We ran HSE06 on a Sb dopant on an As site (site 1 of 2) in Hf2As [P31m] (1 in 9) and found that its ΔE_sub is 1.70 eV.
When a Ru dopant on a Mo site in rhombohedral MoB2 (1 in 8) is calculated with LDA (remark: doubtful: it includes the strain energy of another functional's geometry), the ΔE_sub is 1.22 eV.
When a Te dopant on a S site in Be2SSe [P-4m2] (1 in 16) is calculated with PBEsol, the ΔE_sub is 1.88 eV.
We ran HSE06 on a Zn dopant on a Cu site in CaLaCuSe2Te [Cmcm] (1 in 6) and found that its ΔE_sub is 0.75 eV.
We ran PBEsol on a Li dopant on a Pd site in CaPd4Sn2 [I4/mcm] (1 in 16) and found that its ΔE_sub is 0.05 eV.
We ran r2SCAN+SOC on Mo substituting for V in V6WSi [Pm-3] (1 in 24) and found that its ΔE_sub is 0.04 eV.
When Sb substituting for Se in Cd7S5Se2 [I-4m2] (1 in 4) is calculated with HSE06 (remark: doubtful), the ΔE_sub is 2.54 eV.
When Mn substituting for Ta (site 3 of 3) in HfTa5C6 [C2/m] (1 in 15) is calculated with SevenNet-l3i5 (machine-learned potential), the ΔE_sub is 2.46 eV.
When a Mg dopant on a Zn site in TiAu3Zn2 [P4/mmm] (1 in 8) is calculated with PET-OMat-S (machine-learned potential), the ΔE_sub is -0.72 eV.
When a Hg dopant on an Au site in KAuSe [Cmcm] (1 in 8) is calculated with PBEsol, the ΔE_sub is 0.97 eV.
We ran optPBE-vdW on Na substituting for Hf in 1T-HfTe2 [P-3m1] (1 in 9) and found that its ΔE_sub is 2.17 eV.
When In substituting for Al (next to 3 As and 1 Sb) in Ga2Al3As2Sb3 [R3m] (1 in 12) is calculated with BEEF-vdW, the ΔE_sub is 0.20 eV.
When a P dopant on a Si site (site 6 of 14) in GeSi7 [P1] (1 in 28) is calculated with MACE-MPA-0 (machine-learned potential), the ΔE_sub is -0.08 eV.
We ran r2SCAN on a K dopant on a Sr site in Sr2Ca2Au [C2/m] (1 in 12) (remark: doubtful: the cells may differ in a second way, such as a distortion that only some of them made, so their differences needn't come from the stated change) and found that its ΔE_sub is 0.45 eV.
We ran PET-OMAD-S (machine-learned potential) on a Hg dopant on a Ga site in ScAuGa [P-6m2] (1 in 12) and found that its ΔE_sub is 0.94 eV.
We ran PBEsol on an Au dopant on a Pt site in cubic Laves phase YbPt2 (1 in 16) and found that its ΔE_sub is 0.57 eV.